DFT results

Q: What does r²SCAN give for Mn6SiB2 (space group Immm)?
A: The N_3d(E_F) of Mn in states/(eV·Mn atom) is 0.55, the N_3p(E_F) of Si in states/(eV·Si atom) is 0.20 and the N_2p(E_F) of B in states/(eV·B atom) is 0.077.

Task: estimate the r2SCAN+U result for YbMnF6 (space group P-1).
Answer: effective electron mass at 5° to the b* axis 4.7 m₀

Q: What does r2SCAN+rVV10 give for ZrP2O6F2 (space group P-3m1)?
A: The B/G is 1.18, the longitudinal wave velocity is 4.96 km s⁻¹, the shear wave velocity is 3.13 km s⁻¹, the mean acoustic wave velocity is 3.44 km s⁻¹, the Debye temperature T_D is 432 K and the κ_L,min is 1.1 W m⁻¹ K⁻¹.

Task: estimate the r²SCAN result for Mg2Cu3P (space group P6_3/mmc).
Answer: avg. Bader charge (Mg) 1.60 e, avg. Bader charge (Cu) -0.62 e and avg. Bader charge (P) -1.33 e

Q: What does r2SCAN+rVV10 give for CH4Co2O7P2 (space group C2/c)?
A: The 3p orbital population per P atom (occupied states) is 1.2, the centroid of the occupied P 3p PDOS (E_VBM = 0) is -7.13 eV, the 2p orbital population per O atom (occupied states) is 5.1 and the centroid of the occupied O 2p PDOS (E_VBM = 0) is -5.12 eV.

Q: What does r²SCAN give for CaC2 (space group I4/mmm)?
A: The electron DOS effective mass is 0.86 m₀, the effective density of states in the conduction band at 300 K is 2e+19 cm⁻³, the energy separation to the next conduction band is 4.52 eV, the effective hole mass is 2.8 m₀, the valence band DOS mass is 3.9 m₀ and the 300 K effective density of valence-band states N_V is 1.9e+20 cm⁻³.

Q: What does HSE06 give for Y3Ag3TeS8 (space group R-3m)?
A: The computed E_g^dir is 2.23 eV, the bandgap calculated with spin–orbit coupling (SOC) is 2.16 eV and the computed spin-orbit-corrected direct band-gap energy is 2.16 eV.

Q: What does r²SCAN give for Sm2Cr2Fe15 (space group R-3m)?
A: The N_5d(E_F) of Sm in states/(eV·Sm atom) is 0.34, the N_3d(E_F) of Cr in states/(eV·Cr atom) is 0.85 and the N_3d(E_F) of Fe in states/(eV·Fe atom) is 0.48.